Calculated properties

| Formula | Space group | System | Functional | Remark | Result |
|---|---|---|---|---|---|
| Zr4Nb4SiGe3 | I4mm | - | r2SCAN+SOC | - | electronic density of states near the Fermi level (within about 0.4 eV) 0.453 states/eV per atom |
| Sc2ZnGa | P4/mmm | - | r2SCAN | - | electronic density of states near the Fermi level (within about 0.2 eV) 0.607 states/eV per atom; mean carrier speed at the Fermi energy 3.852 10⁵ m/s; direction-averaged Drude plasma frequency 3.953 eV; basal-plane Drude plasma energy ħω_p 3.952 eV; intraband plasma energy for polarisation parallel to the c axis 3.954 eV; product of resistivity and electron mean free path, averaged over directions 14.29 10⁻¹⁶ Ω m² |
| Sr3VBiO8 | R3m | - | r2SCAN+D3(BJ)-ATM | without LO-TO splitting | highest phonon wavenumber at q = 0 (without LO–TO splitting) 851 cm-1 |
| Mg3TaN3 | Cmcm | (100) in-plane biaxial strain of +1% | r2SCAN | doubtful: the gap is so narrow that the bands may be crossed or inverted | calculated direct band gap 0.116 eV |
| RuNi3Si8 | Pm-3m | - | MACE-MPA-0 (machine-learned potential) | - | atomic volume 13.9 Å³ per atom |
| Mo2Cr3Fe | R-3m | ε_[11-20] = -1.5%, uniaxial | r2SCAN | without LO-TO splitting | highest phonon wavenumber at q = 0 (without LO–TO splitting) 387 cm-1 |
| BeZn3S3Se | R3m | - | r2SCAN+D3(BJ)-ATM | - | orientationally averaged electronic relative permittivity ε_r,∞ 5.525; zero-frequency electronic refractive index (directional average) 2.350; n_e − n_o 0.021 |
| KRhTe2 | R-3m | - | LDA | - | atomic volume 26.7 Å³ per atom |